Formula & Space group & System & Theory & Remark & Result \\
\hline
SnCoGe(110) slab & F-43m & 6.2 Å thick layer & optB88-vdW & doubtful: it includes the strain energy of another functional's geometry & surface energy 0.95 J m-2 \\
Ti3Co2Cu(110) slab & P4/mmm & 6.3 Å thick layer & SOGGA & - & magnetic moment 0.00 μ_B/atom \\